Calculated properties

When Zr3TiN4 (R-3m) is calculated with phonons alone in r²SCAN, at 300 K, the conduction-electron mean free path at 300 K calculated with r2SCAN plus any correction for spin-orbit interaction is 4.0 nm and the ρph(300 K) is 21.77 uOhm cm.
We ran the Boltzmann equation for a metal (on r²SCAN's electron-phonon coupling, with PBEsol's spin-orbit correction) on TeZr7 (Fm-3m, No. 225) and found that its conduction-electron mean free path at 300 K calculated with r2SCAN plus any correction for spin-orbit interaction is 2.4 nm, its ρph(300 K) from r2SCAN with any SOC correction is 45.58 uOhm cm, its r2SCAN resistivity of a square wire of width 8 nm at 300 K, including any spin-orbit correction is 57.3 uOhm cm, its Drude relaxation time at 300 K (r2SCAN, with any spin-orbit correction) is 4.7 fs, its ρ_max/ρ_min over directions (r2SCAN, SOC-corrected where applicable) is 1.00 and its lowest principal value of ρe-ph at 300 K from r2SCAN with any correction for spin-orbit interaction is 45.58 uOhm cm.
When Sc5Te8 (C2/m, No. 12) is calculated with the Boltzmann equation for a metal (on r²SCAN's electron-phonon coupling, with PBEsol's spin-orbit correction), the conduction-electron mean free path at 300 K calculated with r2SCAN plus any correction for spin-orbit interaction is 8.8 nm, the ρph(300 K) is 67.29 uOhm cm, the r2SCAN resistivity of a square wire of width 8 nm at 300 K, including any spin-orbit correction is 109.8 uOhm cm, the Drude relaxation time at 300 K (r2SCAN, with any spin-orbit correction) is 20.7 fs, the ρ_max/ρ_min over directions (r2SCAN, SOC-corrected where applicable) is 2.18 and the lowest principal value of ρe-ph at 300 K from r2SCAN with any correction for spin-orbit interaction is 55.05 uOhm cm.
When S3Sc4Tl (P63/mmc, No. 194) is calculated with the Boltzmann equation for a metal (on r²SCAN's electron-phonon coupling, with PBEsol's spin-orbit correction), the conduction-electron mean free path at 300 K calculated with r2SCAN plus any correction for spin-orbit interaction is 3.3 nm, the ρph(300 K) is 68.70 uOhm cm, the r2SCAN resistivity of a square wire of width 8 nm at 300 K, including any spin-orbit correction is 75.7 uOhm cm, the Drude relaxation time at 300 K (r2SCAN, with any spin-orbit correction) is 8.6 fs, the ρ_max/ρ_min over directions (r2SCAN, SOC-corrected where applicable) is 1.96 and the lowest principal value of ρe-ph at 300 K from r2SCAN with any correction for spin-orbit interaction is 57.45 uOhm cm.
When BaMg3Zn2 (P6/mmm, No. 191) is calculated with phonons alone in r²SCAN, at 300 K, the conduction-electron mean free path at 300 K calculated with r2SCAN plus any correction for spin-orbit interaction is 6.1 nm and the ρph(300 K) from r2SCAN with any SOC correction is 43.11 uOhm cm.
When B2C2Y (P4/mbm, No. 127) is calculated with phonons alone in r²SCAN, at 300 K, the conduction-electron mean free path at 300 K calculated with r2SCAN plus any correction for spin-orbit interaction is 9.9 nm and the ρph(300 K) from r2SCAN with any SOC correction is 16.88 uOhm cm.
We ran phonons alone in r²SCAN, at 300 K on MoS3Ti (P21/m, No. 11) and found that its conduction-electron mean free path at 300 K calculated with r2SCAN plus any correction for spin-orbit interaction is 2.8 nm and its ρph(300 K) from r2SCAN with any SOC correction is 105.43 uOhm cm.
When LaPd4In2 (I4/mmm) is calculated with phonons alone in r²SCAN, at 300 K, the conduction-electron mean free path at 300 K calculated with r2SCAN plus any correction for spin-orbit interaction is 9.1 nm and the ρph(300 K) from r2SCAN with any SOC correction is 15.66 uOhm cm.
We ran phonons alone in r²SCAN, at 300 K on Sc4S3 (Cmmm) and found that its conduction-electron mean free path at 300 K calculated with r2SCAN plus any correction for spin-orbit interaction is 5.1 nm and its ρph(300 K) is 47.82 uOhm cm.
When CPbTh2 (R-3m, No. 166) is calculated with the Boltzmann equation for a metal (on r²SCAN's electron-phonon coupling, with PBEsol's spin-orbit correction), the conduction-electron mean free path at 300 K calculated with r2SCAN plus any correction for spin-orbit interaction is 3.1 nm, the ρph(300 K) is 56.89 uOhm cm, the r2SCAN resistivity of a square wire of width 8 nm at 300 K, including any spin-orbit correction is 52.6 uOhm cm, the Drude relaxation time at 300 K (r2SCAN, with any spin-orbit correction) is 5.0 fs, the ρ_max/ρ_min over directions (r2SCAN, SOC-corrected where applicable) is 4.55 and the lowest principal value of ρe-ph at 300 K from r2SCAN with any correction for spin-orbit interaction is 42.10 uOhm cm.
We ran the Boltzmann equation for a metal (on r²SCAN's electron-phonon coupling, with PBEsol's spin-orbit correction) on HgIn3Na4 (P-4m2, No. 115) and found that its conduction-electron mean free path at 300 K calculated with r2SCAN plus any correction for spin-orbit interaction is 10.1 nm, its ρph(300 K) is 28.65 uOhm cm, its r2SCAN resistivity of a square wire of width 8 nm at 300 K, including any spin-orbit correction is 53.2 uOhm cm, its Drude relaxation time at 300 K (r2SCAN, with any spin-orbit correction) is 12.1 fs, its ρ_max/ρ_min over directions (r2SCAN, SOC-corrected where applicable) is 1.31 and its lowest principal value of ρe-ph at 300 K from r2SCAN with any correction for spin-orbit interaction is 26.36 uOhm cm.